crystal & space group & case & theory & remark & result \\
\hline
monoclinic Ga$_6$Se$_5$S & #8 & - & LDA & - & electron effective mass 0.11 mₑ \\
HfTaNbAl9 & Fmm2 & - & HSE06 & - & computed band-gap energy 0.00 eV \\
tetragonal palladium nickel germanide PdNiGe & #129 & +1.5% [110] uniaxial strain & rev-vdW-DF2 & - & DOS near E$_F$ (about ±0.2 eV) 0.186 states/eV per atom; ΔE vs. the undeformed cell 1.699 meV per atom; uniaxial stress (tension positive) 2.544 GPa \\
trigonal indium bismuth chloride InBiCl$_6$ & #149 & - & HSE06+D3 & without LO-TO splitting & maximum zone-center phonon frequency (no LO-TO splitting) 266 cm-1 \\
cubic scandium nickel arsenide ScNiAs & #216 & (001) plane strained biaxially by -0.5% & AM05 & - & ΔE vs. the undeformed cell 0.625 meV per atom; average in-plane stress (tensile positive) -1.277 GPa \\
orthorhombic SiSn & #69 & (010) plane strained biaxially by +1.6% & HSE06 & - & computed band-gap energy 0.00 eV \\
cubic molybdenum aluminum silicide Mo$_6$AlSi & #200 & - & PBEsol & - & DOS near E$_F$ (about ±0.2 eV) 0.492 states/eV per atom \\
orthorhombic In$_6$PSb$_5$ & #21 & under an applied pressure of 2 GPa & PET-OMat-S (machine-learned potential) & - & volume per atom 33.1 Å^3/atom \\